First-principles data

At the PET-OMat-S+D3(BJ) (machine-learned potential) level, Cs2ClBr [R-3m] shows a second-order elastic constant C44 of 9.86 GPa, a Poisson's ratio (Voigt–Reuss–Hill average) of 0.303, a polycrystalline longitudinal sound velocity of 2.389 km/s, a transverse wave speed cT in a polycrystalline solid of 1.269 km/s and a Debye temperature ΘD from the average sound velocity of 118.6 K.

According to PET-OMAD-S (machine-learned potential), YSc3In3N7 [R3m] has a second-order elastic constant C44 of 91.32 GPa, a Poisson's ratio (Voigt–Reuss–Hill average) of 0.254, a polycrystalline longitudinal sound velocity of 7.054 km/s, a transverse wave speed cT in a polycrystalline solid of 4.050 km/s and a Debye temperature ΘD from the average sound velocity of 581.9 K.

At the LDA level, Ge2SeTe [P4/mmm] (at 1.5 GPa) shows a second-order elastic constant C44 of 29.94 GPa, a Poisson's ratio (Voigt–Reuss–Hill average) of 0.208, a polycrystalline longitudinal sound velocity of 4.584 km/s, a transverse wave speed cT in a polycrystalline solid of 2.783 km/s and a Debye temperature ΘD from the average sound velocity of 322.7 K.

According to PET-OMat-S (machine-learned potential), PtPdSi [I-4m2] (remark: doubtful) has a second-order elastic constant C44 of 43.09 GPa, a Poisson's ratio (Voigt–Reuss–Hill average) of 0.406, a polycrystalline longitudinal sound velocity of 4.334 km/s, a transverse wave speed cT in a polycrystalline solid of 1.723 km/s and a Debye temperature ΘD from the average sound velocity of 232.2 K.

According to PET-OMat-S (machine-learned potential), Mn3HgSTe3 [P3m1] has a second-order elastic constant C44 of 10.14 GPa.

According to MACE-MPA-0+D3(BJ) (machine-learned potential), LuGa2AlO6 [R3] has a second-order elastic constant C44 of 80.04 GPa, a Poisson's ratio (Voigt–Reuss–Hill average) of 0.307, a polycrystalline longitudinal sound velocity of 6.457 km/s, a transverse wave speed cT in a polycrystalline solid of 3.409 km/s and a Debye temperature ΘD from the average sound velocity of 522.9 K.

At the MACE-MPA-0 (machine-learned potential) level, Sc4YN5 [R-3m] shows a second-order elastic constant C44 of 147.3 GPa, a Poisson's ratio (Voigt–Reuss–Hill average) of 0.175, a polycrystalline longitudinal sound velocity of 9.090 km/s, a transverse wave speed cT in a polycrystalline solid of 5.703 km/s and a Debye temperature ΘD from the average sound velocity of 812.4 K.

According to PET-OMat-S (machine-learned potential), Ga5P3As2 [R3m] has a second-order elastic constant C44 of 39.53 GPa, a Poisson's ratio (Voigt–Reuss–Hill average) of 0.232, a Vickers hardness (empirical model) of 6.672 GPa, a polycrystalline longitudinal sound velocity of 5.327 km/s, a transverse wave speed cT in a polycrystalline solid of 3.146 km/s and a Debye temperature ΘD from the average sound velocity of 370.4 K.

At the r²SCAN level, aluminum antimonide [R-3m] (at 2 GPa) shows a second-order elastic constant C44 of 8.82 GPa.

According to GFN1-xTB (tight binding), wurtzite GaP [P63mc] has a second-order elastic constant C44 of 30.94 GPa, a Poisson's ratio (Voigt–Reuss–Hill average) of 0.269, a Vickers hardness (empirical model) of 5.713 GPa, a polycrystalline longitudinal sound velocity of 5.679 km/s, a transverse wave speed cT in a polycrystalline solid of 3.194 km/s and a Debye temperature ΘD from the average sound velocity of 374.5 K. In experiments on GaP (F-43m), the Poisson's ratio is 0.31 (single crystal), the Knoop hardness is 950 kgf/mm² (25 g load, orientation-dependent), the longitudinal speed of sound is 6.32 km/s (298 K) and the transverse speed of sound is 3.75 km/s. In experiments on GaP (cubic, F-43m), the Debye temperature is 460 K.

According to PBEsol, TiSiO4 [I-4] has a second-order elastic constant C44 of 32.97 GPa, a Poisson's ratio (Voigt–Reuss–Hill average) of 0.385, a polycrystalline longitudinal sound velocity of 8.508 km/s, a transverse wave speed cT in a polycrystalline solid of 3.675 km/s and a Debye temperature ΘD from the average sound velocity of 450.9 K.

At the SevenNet-0 (machine-learned potential) level, Ba2SnPbO6 [P4/mmm] shows a second-order elastic constant C44 of 63.06 GPa.